First-principles data

GdCuO2 in R-3m (temperature: 300) was studied in Boltzmann equation in PET-OMat, on a structure that the potential relaxed and DFT didn't, where its Tr(κL)/3 at 300 K (BTE, ML interatomic potential) equals 13.86 W m⁻¹ K⁻¹, its largest eigenvalue of the κl tensor at 300 K (MLIP + BTE) equals 16.86 W m⁻¹ K⁻¹, its phonon thermal conductivity κph in the direction where it is lowest, from the Boltzmann equation with an ML potential at 300 K equals 12.37 W m⁻¹ K⁻¹, its lattice thermal conductivity anisotropy ratio κ_max/κ_min at 300 K (BTE, machine-learned potential) equals 1.36, its average isotopically pure lattice thermal conductivity at 300 K (BTE, machine-learning potential) equals 14.03 W m⁻¹ K⁻¹ and its mean ratio of phonon linewidth to phonon frequency at 300 K from the Boltzmann equation with MLIP force constants equals 3.05 %.

trigonal Sr9Y2O12 in P-3m1 was studied in DD-r²SCANH with spin-orbit coupling, where its offset of the lowest direct gap above the band gap computed with DD-r²SCANH equals 0.16 eV.

Within Boltzmann equation in PET-MAD, on a structure that the potential relaxed and DFT didn't, SnGeTe2 in R3m (temperature: 300) is found to have an off-diagonal fraction κOD/κL at 300 K (phonon Boltzmann transport, MLFF) of 8.85 %, a τ_4ph⁻¹/τ_tot⁻¹ for heat-carrying phonons at T = 300 K (machine-learned potential, Boltzmann equation) of 18.5 %, a MLIP-BTE mean free path Λ50 at 50% thermal conductivity accumulation at 300 K of 7.7 nm, an aa component of the lattice thermal conductivity tensor at 300 K (phonon Boltzmann equation, ML interatomic potential) of 1.88 W m⁻¹ K⁻¹, a phononic thermal conductivity κph parallel to the crystallographic b axis at 300 K from the BTE with a machine learning potential (MLP) of 1.88 W m⁻¹ K⁻¹ and a lattice contribution to the c-axis thermal conductivity at 300 K from Boltzmann transport theory with a machine learning potential (MLP) of 1.16 W m⁻¹ K⁻¹.

Li3SnGe2 in Cmcm was studied in DFT-r2SCAN, where its ωp,mid/ωp,max (principal values) equals 0.44, its α_sol (flat surface) equals 41 %, its visible light transmission (VLT) at 10 nm film thickness equals 34 %, its Q_LSP (−ε′/ε″) at 633 nm equals 0.00, its R at 633 nm equals 58 % and its reflectance contrast between polarisations at 633 nm equals 54 points.

Within r²SCAN+rVV10, monoclinic TiWO4 in C2/m is found to have an a-axis plasma frequency of 0.65 eV, a plasma frequency ωp along b of 0.75 eV, a plasma frequency for light polarized along c of 0.89 eV and an intraband plasma frequency maximised over crystal directions of 0.89 eV.

Within DFT-r2SCAN, tetragonal ordered ZnTe0.5S0.5 in I-42d is found to have a D_calc of 5.09 g/cm³, an E_hull (compound itself excluded from the hull) of 39 meV/atom and an E_coh per atom of 2.78 eV per atom.

tetragonal MgZnSi2As4 in I-4 was studied in r²SCAN, averaged at 300 K, over all directions, where its average hole effective mass equals 0.41 m_e.

rhombohedral La4BiPdSe3 in R3m was studied in r²SCAN+rVV10, where its bulk modulus B0 equals 66 GPa.